DFT results

With ωB97M-V/C-PCM//B3LYP-D4, we obtain for Ge-Si bond oxidation in an aqueous medium with HO2⁻ as the oxidant (SiGe represented by a GeH(GeH3)2-SiH3 cluster) (1 M etchant, +3 explicit H2O, multi-step oxidation) (remark: this method missed its lab check; ωB97M-V's barriers for Ge and SiGe are far above those from measured etch rates) a free energy of activation ΔG_act (25 °C, max. rise from reactants or any prior minimum) of 36.7 kJ/mol and a log₁₀(k_TST/s⁻¹) per bond (25 °C, [etchant] = 1 M) of 6.4. With HSE06 hybrid DFT, we obtain for Zn_Si in alpha-quartz SiO2 (N↑ − N↓ equivalent to 2 μB at q = +2 and 1 μB at q = +1) (remark: it has rearranged away from the named sites; the same atoms are lower as another defect; the spin is unsure; such values missed their lab check) an effective phonon frequency ħΩ for charge state +2 in the +2/+1 configuration coordinate diagram of 22 meV, a lattice relaxation energy in charge state +1, starting from the relaxed structure of charge state +2 of 1.44 eV, a SHR in charge state +1, from the geometry of charge state +2 of 51, an effective phonon frequency ħΩ for charge state +1 in the +2/+1 configuration coordinate diagram of 23 meV and a photoluminescence linewidth at 0 K for recombination of a conduction-band electron with the defect in charge state +2 of 0.57 eV. With RPBE//rev-vdW-DF2, we obtain for the reaction CCCC* → CCC* + C* on Al/Co-terminated CoAl(110) (remark: not checked against measurements; the program warned about an electronic state) a ΔE_rxn (species adsorbed separately) of 0.14 eV. Calculations on MoO2Br2 adsorbed on amorphous Ta2O5 with 4.7 OH per 100 Å² of surface (lateral cell area: 1.27 nm²) with r2SCAN+rVV10 (remark: includes a surface proton's move; one patch of a glass that a learned potential made; the slab has a lower form) yield a shortest Mo–O distance between the molecule and the surface (Mo in the molecule, O in the surface) of 1.91 Å, a shortest O–H distance between the molecule and the surface (O in the molecule, H in the surface) of 1.66 Å, a largest Mo-Br bond stretch on adsorption of 11 % and a net Bader charge of the adsorbed molecule of -0.26 e.